First-principles data

rev-vdW-DF2 predicts that SiH3N(CH3)2* on Si-terminated CoSi2(111) at a preadsorbed Cp coverage of 4.0 nm⁻² (supercell area of 1.49 nm²) (remark: the layer has a lower arrangement that the search missed; a rough estimate, and no saddle) has an adlayer penetration energy, referenced to the gas-phase molecule of 0.45 eV.
optB88-vdW//rev-vdW-DF2 gives H2 adsorbed on F-precovered Mo(321) with 10.8 F atoms per nm² (supercell area of 1.11 nm²) (remark: a rough estimate, and no saddle) an adlayer penetration energy, referenced to the gas-phase molecule of 0.48 eV.
optB88-vdW//rev-vdW-DF2 predicts that MoO2Br2 adsorbed on Si-terminated tetragonal MoSi2(112) precovered with 6.5 Br per nm² (1.24 nm² cell) (remark: the layer has a lower arrangement that the search missed; a rough estimate, and no saddle) has an adlayer penetration energy, referenced to the gas-phase molecule of 0.15 eV.
optB88-vdW//rev-vdW-DF2 predicts that H2 adsorbed on F-precovered Ru(0001) with 11.8 F atoms per nm² (supercell area of 1.02 nm²) (remark: a rough estimate, and no saddle) has an adlayer penetration energy, referenced to the gas-phase molecule of 0.25 eV.